Simulation summary

Compound; Symmetry; Theory; Mean free path of electrons at 300 K in r2SCAN [nm]
HfBeGe; P-6m2, no. 187; phonons alone in r2SCAN, at 300 K; 39.9
HfZrO; P21/c, no. 14; phonons alone in r2SCAN, at 300 K; 7.3
Zr3Sn; Pm-3m, no. 221; phonons alone in r2SCAN, at 300 K; 2.6
Ta2MoTcNi2B4; Pmm2, no. 25; phonons alone in r2SCAN, at 300 K; 4.3
Li6Al2Si; P-3m1, no. 164; phonons alone in r2SCAN, at 300 K; 10.1
Ti4VB4C3; P-3m1, no. 164; phonons alone in r2SCAN, at 300 K; 7.9
CaC6; P6/mmm, no. 191; phonons alone in r2SCAN, at 300 K; 5.0
CaF2-type NiSi2; -; phonons alone in r2SCAN, at 300 K; 14.0
Sc3P2S; Immm, no. 71; phonons alone in r2SCAN, at 300 K; 13.5
SrCo2Ga3Al6; P6/mmm, no. 191; phonons alone in r2SCAN, at 300 K; 24.0
Sc2NS; P63/mmc; phonons alone in r2SCAN, at 300 K; 5.9
ZnPt3O4; P2/m; phonons alone in r2SCAN, at 300 K; 27.1
Dy2Cu2Ge3; Cmcm; phonons alone in r2SCAN, at 300 K; 9.7
DyMgPdAg; F-43m; phonons alone in r2SCAN, at 300 K; 5.0
Ti4Be2C5; P-3m1, no. 164; phonons alone in r2SCAN, at 300 K; 22.0
TiVB4; P6/mmm, no. 191; phonons alone in r2SCAN, at 300 K; 11.6